First-principles data

formula, case, method, remark, result
(001)-oriented anatase TiO₂ after surface hydroxylation (4.7 × 10¹⁴ terminal OH groups/cm²), "O atom (bonded to Mo) of intact adsorbed MoOCl4, coverage 0.78 × 10¹⁴ cm⁻²", r2SCAN ΔSCF on r2SCAN+rVV10 geometries, "its lab check passed, but had no case like this; the real surface's full reconstruction is left out", "O 1s XPS shift due to initial-state effects, measured from the substrate's own peak 1.73 eV"
(101) surface of α-cristobalite SiO₂ with a single-silanol density of 4.9 nm⁻², "O atom (in C10H10O3Y; bonded to 2 O) of the adsorbed product of the step O-Y(C5H5)2* + O3 → O-Y(C5H5)(C5H5O3)* (earlier: YCp3 binds at O-H and loses Cp as CpH), coverage 0.61 × 10¹⁴ cm⁻²", r2SCAN ΔSCF on r2SCAN+rVV10 geometries, not checked against measurements; the product may have lower forms, initial-state part of the O 1s shift (relative to O bonded to 2 O in gaseous O3) -4.93 eV
hydroxylated hexagonal La₂O₃(0001) (10.0 OH/nm²), "surface O atom (bonded to H and 2 La, and to Ti of the adsorbate; level with the adsorbate-free surface's top heavy atom; one of 2 alike) beside the adsorbed product of the step O-H* + TiCl4 → O-TiCl3* + HCl, coverage 0.83 × 10¹⁴ cm⁻²", r2SCAN ΔSCF on r2SCAN+rVV10 geometries, "its lab check passed, but had no case like this; one of several forms of this termination; the surface is metastable, as it has a lower form; the substrate's O line converged slowly; the product may have lower forms", "O 1s XPS shift due to initial-state effects, measured from the substrate's own peak 1.65 eV"